1. Sr₂Ag₃GaSn₄ intermetallic (space group P4̄m2, No. 115): DFT-r2SCAN intraband plasma frequency 4.54 eV, RMS Fermi velocity 8.53 ×10⁵ m/s, resistivity–mean free path product (ρλ) 21.7 ×10⁻¹⁶ Ω m², smallest principal plasma frequency 1.72 eV, plasma frequency along the direction where it is highest 5.42 eV, figure of merit ρλ along the optimal transport axis 15.5 ×10⁻¹⁶ Ω m²
2. LaY intermetallic (space group Pmmn, No. 59): DFT-r2SCAN intraband plasma frequency 2.56 eV, RMS Fermi velocity 2.66 ×10⁵ m/s, resistivity–mean free path product (ρλ) 21.8 ×10⁻¹⁶ Ω m², smallest principal plasma frequency 1.50 eV, plasma frequency along the direction where it is highest 3.06 eV, figure of merit ρλ along the optimal transport axis 16.2 ×10⁻¹⁶ Ω m²
3. lanthanum copper silicide (La₂Cu₃Si) (space group Fmmm, No. 69): DFT-r2SCAN intraband plasma frequency 2.91 eV, RMS Fermi velocity 3.26 ×10⁵ m/s, resistivity–mean free path product (ρλ) 21.5 ×10⁻¹⁶ Ω m², smallest principal plasma frequency 2.44 eV, plasma frequency along the direction where it is highest 3.35 eV, figure of merit ρλ along the optimal transport axis 17.6 ×10⁻¹⁶ Ω m²
4. Pd2AgGa8 (space group C2/m): DFT-r2SCAN intraband plasma frequency 5.11 eV, RMS Fermi velocity 8.30 ×10⁵ m/s, resistivity–mean free path product (ρλ) 16.8 ×10⁻¹⁶ Ω m², smallest principal plasma frequency 3.92 eV, plasma frequency along the direction where it is highest 5.75 eV, figure of merit ρλ along the optimal transport axis 13.6 ×10⁻¹⁶ Ω m²
5. Ag₃MoBr₆Cl₂ (space group C2/m, No. 12): r2SCAN+U+rVV10 intraband plasma frequency 1.32 eV, RMS Fermi velocity 1.57 ×10⁵ m/s, resistivity–mean free path product (ρλ) 48.8 ×10⁻¹⁶ Ω m², smallest principal plasma frequency 1.08 eV, plasma frequency along the direction where it is highest 1.67 eV, figure of merit ρλ along the optimal transport axis 33.6 ×10⁻¹⁶ Ω m²
6. Ag₆AuBi intermetallic (space group P6̄m2, No. 187): DFT-r2SCAN intraband plasma frequency 5.32 eV, RMS Fermi velocity 9.33 ×10⁵ m/s, resistivity–mean free path product (ρλ) 17.0 ×10⁻¹⁶ Ω m², smallest principal plasma frequency 5.10 eV, plasma frequency along the direction where it is highest 5.74 eV, figure of merit ρλ along the optimal transport axis 14.8 ×10⁻¹⁶ Ω m²
7. yttrium iridium phosphide (YIrP) (space group P2₁3, No. 198): DFT-r2SCAN intraband plasma frequency 0.97 eV, RMS Fermi velocity 2.15 ×10⁵ m/s, resistivity–mean free path product (ρλ) 132 ×10⁻¹⁶ Ω m²
8. iron phosphide (FeP₃) (space group Im3̄, No. 204): DFT-r2SCAN intraband plasma frequency 1.69 eV, RMS Fermi velocity 3.17 ×10⁵ m/s, resistivity–mean free path product (ρλ) 60.6 ×10⁻¹⁶ Ω m², current spin polarization -3 %